DFT results

| compound | symmetry | case | theory | mean nearest-neighbor separation [Å] | slab thickness between the outermost nuclei [Å] | minimum nearest-neighbour distance [Å] |
|---|---|---|---|---|---|---|
| Sr-Mg compound SrMg₄ | I4/m, No. 87 | (110)-oriented surface, 10.2 Å film | PBEsol | 3.116 | 8.647 | 2.911 |
| Pt5NiGe3 | Amm2 | (010) surface, 11.5 Å film | r2SCAN | 2.440 | 9.651 | 2.335 |
| La-Pd-In compound La₂PdIn₂ | C2/m, No. 12 | (010)-oriented surface, 6.0 Å film | r2SCAN | 2.815 | 4.078 | 2.709 |
| CoAl | P3m1 | (11-20) surface, 6.7 Å film | r2SCAN | 2.402 | 5.703 | 2.329 |